Compound, Case, Theory, Remark, ⁶⁷Zn quadrupolar coupling constant C_Q [MHz]
amorphous In-Ga-Zn oxide (In:Ga:Zn = 5:1:6), "Zn atom (bonded to 4 O at 2.01 to 2.08 Å), defect-free, quenched sample 2", LAK on r2SCAN geometries, such values missed their lab check; a learned potential made the glass, 22.2
amorphous In-Ga-Zn oxide (In:Ga:Zn = 2:1:3), "Zn atom (bonded to 4 O; 2.11 Å from the defect) at an O vacancy (charge +2; the missing O was bonded to 1 In, 1 Ga and 2 Zn; nearest metals Zn at 2.1 Å, Zn at 2.2 Å, In at 2.4 Å, Ga at 2.5 Å and In at 3.0 Å)", HSE06 on r2SCAN geometries, such values missed their lab check; a learned potential made the glass, 22.0